Calculated properties

Calculations on ZrNb<sub>5</sub>N<sub>6</sub> (R32) ((10-10)-plane biaxial strain: +4.5%) with r²SCAN yield a V/N of 11.6 Å^3/atom.

Calculations on AlPO<sub>4</sub> (I-4) (under uniaxial strain of +2.4% in the [110] direction) with AM05 yield a ΔE vs. the undeformed cell of 0.906 meV/atom and a uniaxial stress (tension positive) of 0.874 GPa.

With PET-OMat-S (machine-learned potential), we obtain for BaScIr<sub>6</sub>Si<sub>4</sub> (P6/mmm) a V/N of 16.9 Å^3/atom.

With SevenNet-0 (machine-learned potential), we obtain for Ga<sub>3</sub>PAsSb (Imm2) a V/N of 24.4 Å^3/atom.

Calculations on Sr<sub>2</sub>NbTiO<sub>6</sub> (P4/mmm) with SevenNet-l3i5 (machine-learned potential) yield a V/N of 13.0 Å^3/atom.

With HSE06@PBE, we obtain for W<sub>3</sub>MoS<sub>7</sub>Se (P3m1) (under uniaxial strain of -1.5% in the [1-100] direction) a calculated min. direct gap of 2.100 eV.

Calculations on Hg<sub>2</sub>SSe (P-4m2) with r²SCAN+rVV10 yield a V/N of 27.5 Å^3/atom.

With SevenNet-0 (machine-learned potential), we obtain for TiNbWN3 (P3m1) (remark: without LO-TO splitting) a maximum zone-center phonon frequency (no LO-TO splitting) of 634 cm⁻¹.

Calculations on Ti<sub>3</sub>YN (Pm-3m) with SevenNet-l3i5 (machine-learned potential) yield an arithmetic mean of the Voigt and Reuss shear moduli of 21.21 GPa, an E<sub>Hill</sub> of 59.17 GPa, an elastic stiffness coefficient c<sub>11</sub> of 123.8 GPa, an elastic stiffness coefficient c<sub>12</sub> of 78.86 GPa, an elastic stiffness coefficient c<sub>44</sub> of 20.41 GPa and a ν<sub>H</sub> of 0.395.

With LDA, we obtain for NbMoSe3Te (P3m1) (remark: doubtful: it includes the strain energy of another functional's geometry) a formation enthalpy of -0.66 eV per atom.

With PBEsol, we obtain for InAlP<sub>2</sub> (P-4m2) (under uniaxial strain of -1% in the [001] direction) (remark: without LO-TO splitting) a maximum zone-center phonon frequency (no LO-TO splitting) of 415 cm⁻¹.

Calculations on ScAuNAs (R3m) (at p = 3 GPa) with r²SCAN yield a DOS(E<sub>F</sub>) of 0.558 states/eV per atom and a mean carrier speed at the Fermi energy of 5.295 10⁵ m/s.

Calculations on SnSi<sub>4</sub>C<sub>5</sub> (I-4m2) (under +3.38% shear between [110] and [001]) with r²SCAN (remark: doubtful) yield a hole eff. mass (directional harmonic avg.) of 0.619 m_0.

Calculations on KLaSiS<sub>4</sub> (P2<sub>1</sub>/m) (uniaxially strained by -1.5% along [100], zero transverse strain) with HSE06@PBE yield a calculated min. direct gap of 3.850 eV.

With PBE+D3(BJ), we obtain for PdPtTe2 (C2/m) a formation enthalpy of -0.29 eV per atom.

Calculations on Co<sub>2</sub>GeSi (P2<sub>1</sub>) ((100)-plane biaxial strain: -2.4%) with PBEsol yield a V/N of 11.0 Å^3/atom.

Calculations on BaSrZr<sub>2</sub>O<sub>6</sub> (Pmm2) with SevenNet-0 (machine-learned potential) yield a bulk modulus B of 144 GPa.

Calculations on La2CoCuSb4 (P-4m2) with PBEsol yield a formation enthalpy of -0.69 eV per atom.

With PBE+D3(BJ), we obtain for kochkarite (PbBi<sub>4</sub>Te<sub>7</sub>) (+1.5% biaxial (0001) strain at constant perpendicular cell length) an average nearest-neighbor distance of 3.137 angstrom, a shortest Bi–X distance (X in the first shell) of 3.084 angstrom and a first-shell Bi bond distance (max.) of 3.269 angstrom.

With PBE, we obtain for In<sub>2</sub>Ga<sub>2</sub>AlP<sub>5</sub> (R3m) (at p = 1 GPa) a V/N of 22.8 Å^3/atom.

Calculations on β-Si3N4 (P63/m) with PBEsol yield a unit-cell parameter a of 7.625 angstrom, a lattice constant c of 2.910 angstrom, a density of 3.179 g/cm^3, an average nearest-neighbor distance of 1.736 angstrom, a shortest N–X distance (X in the first shell) of 1.733 angstrom and a first-shell N bond distance (max.) of 1.741 angstrom. In experiments on it, a = 7.606 Å (β) and the density is 3190 kg/m³ (β, theoretical pore-free density).

Calculations on Sc<sub>3</sub>Ga<sub>2</sub>AlN<sub>6</sub> (Cm) ((100)-plane biaxial strain: -0.8%) with SevenNet-l3i5 (machine-learned potential) yield a V/N of 12.4 Å^3/atom.

Calculations on Ta<sub>6</sub>Cr<sub>3</sub>Co<sub>3</sub>C<sub>2</sub> (Imm2) with PBE yield a magnetic moment of 0.00 Bohr magnetons per atom.

Calculations on In<sub>2</sub>PI (R3m) (at p = 0.5 GPa) with MACE-MPA-0+D3(BJ) (machine-learned potential) yield a V/N of 31.4 Å^3/atom.